Q: What does HSE06 on r2SCAN+rVV10 geometries give for PbTiO3 (perovskite, 8 f.u. cell, 6 Zr in place of Ti) (one SQS, cell shape and volume relaxed to zero stress, space group Cc) (remark: not checked against measurements)?
A: The theoretical E_gap is 3.88 eV.

Task: estimate the r2SCAN meta-GGA result for dissolved Sb in PtAl2 (Fm-3m) (rich limits set by the pure elements or spontaneous vacancies, ignoring other compounds) (remark: this method missed its lab check).
Answer: equilibrium activation energy Q for diffusion via Al vacancies in the Pt-rich limit, measured from its lowest-energy site 2.08 eV and activation energy for Al-vacancy-mediated diffusion at equilibrium under Al-rich conditions, referenced to the most stable site 4.94 eV